Calculated properties

Sr₂PbB₃P₃O₁₅ in C2, under uniaxial strain of +3% in the [100] direction by DFT-PBEsol → calculated Eg (direct) 5.018 eV
AgGe₂P₃ in Imm2 by DFT-PBEsol → lowest optical phonon frequency at Γ (imaginary shown as negative) 42.30 cm^-1
C15H10O2 in P-1 by rVV10 → calculated bandgap energy 1.68 eV
BaTl₂O₄ in Cmcm by DFT (r2SCAN) → maximum first-shell bond length around barium 2.994 Å
InAl7As7P in Cm by DFT-PBEsol → hole effective mass mh* harmonically averaged over directions 0.249 m0
Na₃ClI₂ in Imm2 by hybrid DFT (HSE06) → ρ 2.515 g/cm³, mean nearest-neighbour distance 2.829 Å, cell parameter a 4.816 Å, unit-cell parameter b 14.67 Å, c-axis length 6.695 Å, avg. 1NN shell distance (Na site) 2.728 Å
Fe4InGaN2 in P-6m2 by hybrid DFT (HSE06) (remark: doubtful) → atomic volume 13.3 Å3/atom
W₄CoAl₃ in Cm by PET-OMat-S (machine-learned potential) → E_f 0.02 eV atom⁻¹
RePd₆Au₂ in C2/m by PBEsol+DMFT → highest long-lived on-site d-electron moment in the paramagnetic (PM) phase 0.036 μ_B, largest instantaneous d-electron local moment 0.767 μ_B, mass enhancement m*/m 1.041
Sc₂Co₉Ga in P4/mmm by DFT-PBEsol → aggregate shear-wave velocity VS 2.489 km s⁻¹, Debye temperature ΘD from the average sound velocity 366.4 K
D022 titanium trialuminide in I4/mmm by DFT (r2SCAN) → density of states within about 0.2 eV of the Fermi energy 0.410 states/eV per atom, average electron speed at the Fermi level 5.033 10⁵ m/s, arithmetic mean of the Voigt and Reuss shear moduli 96.56 GPa, VRH-averaged elastic modulus E 226.5 GPa, second-order elastic constant C11 209.1 GPa, second-order elastic constant C12 92.40 GPa; vs expt.: shear modulus 93 GPa (tI8, polycrystal, average of single-crystal constants), Young's modulus 220 GPa (nanoindentation), C11 217.7 GPa (tetragonal, single crystal), C12 57.7 GPa (tetragonal, single crystal)
COS in R3m, at 0.5 GPa by PET-OMat-S+D3(BJ) (machine-learned potential) → atomic volume 20.0 Å3/atom
BaPb₄Se₅ in Immm by hybrid DFT (HSE06) → calculated bandgap energy 1.53 eV
zinc diarsenide in Pa3̄ by DFT (LDA) → E_f 0.12 eV atom⁻¹; vs expt.: ZnAs2 (P21/c): formation enthalpy -7.6 kcal/mol (298 K)
Hg5ZnS4TeSe in Pm, at 1 GPa by GAM → atomic volume 28.6 Å3/atom
NbMo₂S₃Se₃ in P3m1, under uniaxial strain of +1% in the [11̄00] direction by r2SCAN+rVV10 → calculated bandgap energy 0.00 eV
OCl₂ in I4₁/amd, at 2 gigapascals by GLLB-SC (remark: doubtful) → hole effective mass mh* harmonically averaged over directions 2.648 m0
K5AuCl4 in C2/m by PET-OMAD-S+D3(BJ) (machine-learned potential) → lowest optical phonon frequency at Γ (imaginary shown as negative) 41.48 cm^-1
Li4YSc3Te8 in C2/m by DFT (r2SCAN) → calculated bandgap energy 0.89 eV
scandium dioxide in C2/m, under biaxial strain of +2.4% in the (001) plane by r2SCAN+D3(BJ) → hole effective mass mh* harmonically averaged over directions 1.607 m0, energy relative to the unstrained structure 11.13 meV/atom, mean in-plane stress (negative in compression) 6.805 GPa
Pd₂PtCd₂O₈ in C2/m by AM05 (remark: doubtful: it includes the strain energy of another functional's geometry) → E_f -0.64 eV atom⁻¹
ordered BaIn₂.₅Al₁.₅ in P4̄m2, under biaxial strain of +0.75% in the (001) plane by MACE-MPA-0 (machine-learned potential) → atomic volume 28.4 Å3/atom
TiNiGe in P6̄m2, keeping the TiIrGe lattice by OFR2 (remark: doubtful) → magnetization M 0.00 μB/atom
AuNi3Sn3 in Cm by DFT (r2SCAN) → E_f -0.12 eV atom⁻¹